reaction Ni(iPr-amd)2* → Ni(CH3CH(CH2)NC(CH3)NCH(CH3)CH3)(iPr-amd)* + H* on Al/Ni-terminated NiAl(110) precovered with 2.4 CH3 per nm², 1.64 nm² cell, iPr-amd: N,N'-diisopropylacetamidinate
functional: harmonic transition-state theory on rev-vdW-DF2
remark: this method missed its lab check on clean surfaces' barriers; may be too fast, as any rise to the separated fragments isn't counted
log10(k_1/s⁻¹), forward step, T = 200 °C: 2.5
log10(k_1/s⁻¹), forward step, T = 300 °C: 4.3
log10(k_1/s⁻¹), forward step, T = 400 °C: 5.6

the gas-phase dissociative ionization e⁻ + Ru(CO)4(OH2) → Ru(CO)3(OH2)⁺ + CO + 2 e⁻
functional: PBE0-D3(BJ)//ωB97X-D3(BJ)
remark: not checked against measurements
thermochemical threshold at 0 K: 8.04 eV

NH3-assisted hydrolysis of the Si–O bond in the SiO2 cluster model Si(OSiH3)F2-OSiH3 in aqueous solution, 3 extra explicit H2O, [etchant] = 1 M, associative alternative to the lowest pathway found
functional: PBE0-D3(BJ)/SMD//B3LYP-D4
remark: this method missed its lab check
overall free-energy barrier ΔG‡ (25 °C, largest climb from the reactants or any earlier minimum): 56.2 kJ/mol

RhSi (Pnma, orthorhombic), H interstitial defect (H_i)
functional: r²SCAN + defect scattering theory
remark: not checked against measurements; only the initial slope, as a whole at.% may add far less; may not be converged with the cell's size
direction-averaged residual resistivity per atomic percent in the dilute limit: 27.2 μΩ cm per at.%
specific residual resistivity along the a axis (dilute limit): 55.6 μΩ cm per at.%
Δρ_0,b/c in the dilute limit: 8.11 μΩ cm per at.%
specific residual resistivity along the c axis (dilute limit): 17.7 μΩ cm per at.%

surface vacancy V_Al on L1_2-structured Al3Lu(111) with a mixed Al–Lu top layer, ideal truncation of the bulk crystal
functional: RPBE
remark: not checked against measurements; this ideal face wouldn't be stable in equilibrium
effective formation energy with chemical potentials set by the stoichiometric bulk crystal at 300 °C: 0.68 eV

h-BN (P63/mmc), Ta on B's site, in the growth that favours it most, with chemical potentials relative to the elements of -0.92 eV for Ta and -0.88 eV for B
functional: r²SCAN+rVV10 with HSE06 band edges
remark: not converged with the cell's size; not checked against measurements
E_f(q = +1, E_F = E_VBM): 3.12 eV
E_f(q = 0, E_F = E_VBM): 6.20 eV
E_f(q = -1, E_F = E_VBM): 10.64 eV
E_f(q = -2, E_F = E_VBM): 15.87 eV
formation energy ΔE_f with the Fermi level at the center of the bandgap: 5.88 eV

adsorbed cyclic C(CH2CH3)CH2CH2CH2CH on the NiSi(111) surface exposing both Ni and Si
functional: r²SCAN+rVV10//rev-vdW-DF2
remark: the same calculation in rev-vdW-DF2 missed its lab check on binding energies
harmonic free energy of adsorption at 10 Pa and 200 °C: -0.39 eV
harmonic free energy of adsorption at 10 Pa and 300 °C: -0.09 eV
harmonic free energy of adsorption at 10 Pa and 400 °C: 0.21 eV

Si(100)-(2×1):F with one F per dimer atom, etch step (*Si)2CF2 + F2(g) → (*Si)CF3 + *SiF (F2 breaking the C-Si back bond; once the site has reacted with 1 F2; C in place of the reacting Si atom), supercell cross-section 1.18 nm²
functional: r²SCAN+rVV10
remark: not checked against measurements
E(product) − E(separated reactants): -6.04 eV
E(product) − E(separated reactants) at the best site found: -6.54 eV